Computed values

compound	space group	system	method	remark	result
zirconium disilicide	Cmcm	magnesium dopant on a zirconium site	PBEsol on r²SCAN geometries	not checked against measurements	Mg impurity formation energy, referenced to bulk Mg and bulk Zr 2.91 eV
zirconium diboride	P6/mmm	interstitial vanadium	PBEsol on r²SCAN geometries	not checked against measurements; may not be converged with the cell's size	V defect formation energy (reference: elemental bulk V) 10.08 eV
Ta4N5	I4/m	C trapped at a vacancy of Ta, C next to 1 N, host N displaced off the lattice sites, including the vacancy's formation, C taken from CH4 with release of H2, removed Ta referred to the pure element	r2SCAN meta-GGA	not checked against measurements; a site further from the vacancy may bind it more	solution energy without ZPE correction 6.31 eV; dissolution energy including zero-point vibrational energy 5.79 eV
tantalum hemicarbide	P-3m1	cadmium dopant on a tantalum site	r2SCAN meta-GGA	not checked against measurements	Cd impurity formation energy, referenced to bulk Cd and bulk Ta 3.72 eV